DFT results

Crystal	Theory	Formation energy [eV per atom]
orthorhombic ruthenium diboride	RPA@r2SCAN	-0.26